{"formula": "SiC", "case": "Co migration by the interstitial mechanism, 3C, charge 0, unpaired electrons: 1", "xc": "RPA+ on HSE06's orbitals", "remark": "this method missed its lab check", "migration energy for three-dimensional diffusion [eV]": 2.59}